Formula  Space group  Case  Theory  Remark  Result
α-Al2O3  R-3c  Tc on Al's site, charge +2, spin 1, about C1 symmetry, nucleus: O with 3 Al at 1.88 to 2.04 Å and 1 Tc at 1.93 Å, 1.93 Å from the atom with the most spin  PBEsol on HSE06 geometries  -  ¹⁷O A_iso -1.17 MHz; A_dip(¹⁷O) (A∥ = A_iso + 2A_dip) 5.35 MHz; ¹⁷O quadrupolar coupling constant CQ -2.53 MHz; site spin magnetisation (Voronoi-cell integration) 0.139 electrons
monoclinic HfO2  No. 14  Os incorporated on the Hf sublattice, charge -1, spin 1/2, about C1 symmetry, nucleus: O with 3 Hf at 2.13 to 2.24 Å and 1 Os at 2.21 Å, 2.21 Å from the atom with the most spin  HSE  -  ¹⁷O A_iso -5.05 MHz; A_dip(¹⁷O) (A∥ = A_iso + 2A_dip) -2.17 MHz; ¹⁷O quadrupolar coupling constant CQ -2.41 MHz; EFG asymmetry parameter η 0.30; site spin magnetisation (Voronoi-cell integration) 0.014 electrons; atomic p spin population ρp (PAW sphere) 0.003 electrons
beta-Ga2O3  -  S incorporated on the O sublattice neighboring S incorporated on the O sublattice, charge +1, spin 1/2, on the O site with 3 Ga at a mean 1.91 Å and the O site with 3 Ga at a mean 1.91 Å, about Ci symmetry, nucleus: O with 3 Ga at 1.84 to 1.93 Å, 3.15 Å from the atom with the most spin, mean of 2 alike  PBEsol on HSE06 geometries  this charge is never the stable one  ¹⁷O A_iso -23.0 MHz; A_dip(¹⁷O) (A∥ = A_iso + 2A_dip) -4.72 MHz; ¹⁷O quadrupolar coupling constant CQ 6.75 MHz; site spin magnetisation (Voronoi-cell integration) 0.034 electrons
rutile SnO2  -  Sc incorporated on the Sn sublattice, charge +1, spin 1, about C2v symmetry, nucleus: O with 2 Sn at 2.18 Å and 1 Sc at 2.27 Å, with the most spin, mean of 2 alike  DD-PBE0 on HSE06 geometries  -  ¹⁷O A_iso -25.4 MHz; A_dip(¹⁷O) (A∥ = A_iso + 2A_dip) -65.4 MHz; ¹⁷O quadrupolar coupling constant CQ -13.8 MHz; site spin magnetisation (Voronoi-cell integration) 0.894 electrons
zircon-type HfSiO4  -  Sc incorporated on the Hf sublattice, charge 0, spin 1/2, about C1 symmetry, nucleus: O with 1 Si at 1.63 Å, 1 Sc at 2.17 Å and 1 Hf at 2.20 Å, 2.62 Å from the atom with the most spin  r2SCAN on HSE06 geometries  a lower, rearranged state exists; in a test radical the isotropic part was over 25% off the all-electron value  ¹⁷O A_iso -5.98 MHz; A_dip(¹⁷O) (A∥ = A_iso + 2A_dip) -3.38 MHz
antiferrodistortive TiSrO3  -  Ni incorporated on the Ti sublattice, charge -1, spin 1/2, about C1 symmetry, nucleus: O with 1 Ti at 1.91 Å, 1 Ni at 1.94 Å and 4 Sr at 2.66 to 2.79 Å, 1.94 Å from the atom with the most spin  DD-PBE0 on HSE06 geometries  some of the distortion may be the host's own  ¹⁷O A_iso -13.3 MHz; A_dip(¹⁷O) (A∥ = A_iso + 2A_dip) 0.41 MHz; ¹⁷O quadrupolar coupling constant CQ -4.77 MHz; site spin magnetisation (Voronoi-cell integration) -0.008 electrons
baddeleyite (ZrO2)  -  Al incorporated on the Zr sublattice neighboring a F interstitial, charge -1, spin 1/2, about C1 symmetry, nucleus: O with 3 Zr at 2.06 to 2.15 Å, 2.49 Å from the atom with the most spin  HSE  this charge is never the stable one  ¹⁷O A_iso -6.52 MHz; A_dip(¹⁷O) (A∥ = A_iso + 2A_dip) -5.97 MHz; ¹⁷O quadrupolar coupling constant CQ -1.06 MHz; EFG asymmetry parameter η 0.70; site spin magnetisation (Voronoi-cell integration) 0.032 electrons; atomic s spin population ρs (PAW sphere) 0.001 electrons
diamond (C)  -  B substitutional neighboring an O substitutional, charge -2, spin 1/2, about C1 symmetry, nucleus: O with 1 C at 1.34 Å and 1 B at 1.44 Å, part of the defect, 1.99 Å from the atom with the most spin  PBEsol on HSE06 geometries  -  ¹⁷O A_iso -44.5 MHz; A_dip(¹⁷O) (A∥ = A_iso + 2A_dip) -17.7 MHz; ¹⁷O quadrupolar coupling constant CQ -9.65 MHz; site spin magnetisation (Voronoi-cell integration) 0.114 electrons